First-principles data

At the r2SCAN+SOC level, the C3 Hf2 Ti1 (110) surface [I4/mmm] (film 11.3 angstroms in thickness) shows a density of states N(E) averaged over approximately EF ± 0.2 eV of 0.135 states/eV per atom. At the r2SCAN+D3(BJ)-ATM level, a neutral hydrogen interstitial in trigonal selenium [P3_121] (referenced to the elemental phases, 27 atoms per supercell, biaxial ε∥ = +3% in (0001)) (remark: doubtful: it includes the strain energy of another functional's geometry) shows an E_form of 0.91 eV. According to GGA-PBE, Mg2CdPbF8 [I4/mmm] (remark: doubtful: it includes the strain energy of another functional's geometry) has a formation energy per atom of -2.74 eV/atom. At the optB86b-vdW level, the Ge1 Si5 W3 (010) surface [Fmm2] (film 20.5 angstroms in thickness) shows a vacuum work function of 4.52 eV.